Mn2GeI6 (space group C2/m, No. 12) was studied in r²SCAN+rVV10, where its magnetization M equals 1.11 μB/atom.
Hf4AlC2Se (space group P-6m2, No. 187) was studied in DFT (LDA), where its density of states within about 0.2 eV of the Fermi energy equals 0.199 states/eV per atom.
Within DFT-HSE06, Pb2STe (space group P2/m) is found to have a calculated energy gap of 0.45 eV.
Within DFT-r2SCAN, Rb2TeCl4Br2 (space group I4/mmm, No. 139) ([110] axis strained uniaxially by +0.8%) is found to have a cell volume per atom of 32.2 Å^3/atom.
MgMn2Pt9 (space group P4/mmm, No. 123) was studied in DFT-HSE06 (remark: doubtful), where its cell volume per atom equals 15.0 Å^3/atom.
Within OFR2, WMoRuCu (space group Pmm2, No. 25) is found to have a density of states within about 0.2 eV of the Fermi energy of 0.740 states/eV per atom and a mean carrier speed at the Fermi energy of 3.992 10⁵ m/s.
Zr2V4Mo2Si3Ge (space group C2) was studied in N12, where its cell volume per atom equals 15.1 Å^3/atom.
AgGaSe2 (space group Aem2, No. 39) was studied in DFT-r2SCAN, where its calculated energy gap equals 0.00 eV. Experimentally, AgGaSe2 (chalcopyrite, I-42d) has a band gap of 1.8 eV (298 K).
Within SevenNet-l3i5 (machine-learned potential), Pt8Sn (space group I4/mmm) is found to have a formation enthalpy of -0.15 eV/atom.
Within DFT-r2SCAN, HfZr2CoNi2Al3 (space group Amm2, No. 38) ((001) plane strained biaxially by +2%) is found to have a density of states within about 0.2 eV of the Fermi energy of 0.648 states/eV per atom, a strain energy of 8.892 meV per atom and a ⟨σ_∥⟩ (tension positive) of 4.420 GPa.
Within SevenNet-l3i5 (machine-learned potential), Zr2Mo2CrC5 (space group R3m, No. 160) ([0001] axis strained uniaxially by -2%) is found to have a strain energy of 3.680 meV per atom and an axial stress under uniaxial loading (tensile positive) of -5.277 GPa.
Within GFN1-xTB (tight binding), PbGe14Si (space group P3m1, No. 156) (at a pressure of 1 GPa) is found to have a cell volume per atom of 24.7 Å^3/atom.
SbBN2 (space group P21/m, No. 11) was studied in rev-vdW-DF2, where its cell volume per atom equals 18.0 Å^3/atom.
Co8Ge (space group I4/mmm, No. 139) was studied in PBEsol+DMFT, where its calculated energy gap equals 0.00 eV.
Within vdW-DF-C09, NbTiMoS6 (space group P3m1) is found to have a calculated energy gap of 0.00 eV.
1T-NbS2 was studied in PBEsol+DMFT, where its highest long-lived on-site d-electron moment in the paramagnetic (PM) phase equals 0.161 μB, its max. instantaneous d moment equals 1.676 μB and its effective mass enhancement equals 1.117.